DFT results

hydrogen-passivated (2×1) reconstruction of the silicon (001) surface, outside the reaction site, reaction GaCl3(g) → GaCl2* + Cl* (dissociative adsorption) at neighbouring atoms of two dimers in one row (bare Si and bare Si), periodic surface cell, 2.36 nm²
functional: r2SCAN+rVV10
new Ga-Si bond length in the product: 2.38 Å
new Cl-Si bond length in the product: 2.11 Å